Compound & Functional & Result \\
\hline
reaction between adsorbed cyclo[C(C(C)(CH$_2$))CHCHC(CH$_2$)CHCH] and adsorbed O that yields adsorbed cyclo[C(C(C)(CH))CHCHC(CH$_2$)CHCH] and OH on Ru(0001) & rev-vdW-DF2 & d(C–H) at the transition state for the bond being cleaved 1.44 angstrom; r(H···O) of the newly forming bond in the transition structure 1.26 angstrom; magnitude of the imaginary frequency at the transition state in the rigid-slab approximation 1607 cm⁻¹; Q$_{ads}$^TS (Bader, net) -1.74 e; ZPE correction to E$_a$,fwd -0.16 eV \\
CH$_2$OH* dissociation to CHOH* + H* at the (110) surface of molybdenum & rev-vdW-DF2 & d(C–H) at the transition state for the bond being cleaved 1.56 angstrom; magnitude of the imaginary frequency at the transition state in the rigid-slab approximation 1050 cm⁻¹; Q$_{ads}$^TS (Bader, net) -0.79 e; ZPE correction to E$_a$,fwd -0.13 eV \\
the reaction cyclo[CCH(O)CHCHCHCH]* + O* → cyclo[CCCH(O)CHCHCH]* + OH* on Rh(211) & rev-vdW-DF2 & d(C–H) at the transition state for the bond being cleaved 1.42 angstrom; r(H···O) of the newly forming bond in the transition structure 1.30 angstrom; magnitude of the imaginary frequency at the transition state in the rigid-slab approximation 1621 cm⁻¹; Q$_{ads}$^TS (Bader, net) -1.35 e; ZPE correction to E$_a$,fwd -0.16 eV \\
the reaction cyclo[CCH2CH2CHCCH2CH2CH]* + O* → cyclo[CCH2CH2CHCCHCH2CH]* + OH* on Ir(111) & rev-vdW-DF2 & d(C–H) at the transition state for the bond being cleaved 1.45 angstrom; r(H···O) of the newly forming bond in the transition structure 1.46 angstrom; magnitude of the imaginary frequency at the transition state in the rigid-slab approximation 1382 cm⁻¹; Q$_{ads}$^TS (Bader, net) -0.99 e; ZPE correction to E$_a$,fwd -0.15 eV \\